Calculated properties

PtTa2Se6, neutral Ta vacancy (V_Ta) in a sheet, 27-atom supercell, referenced to the pure elements; BEEF-vdW (remark: doubtful: it includes the strain energy of another functional's geometry); formation enthalpy: 4.63 eV
Mn2NiO8 [P-3, trigonal], 2D sheet, 1 ML; DFT (LDA) (remark: doubtful: it includes the strain energy of another functional's geometry); formation energy: -1.37 eV/atom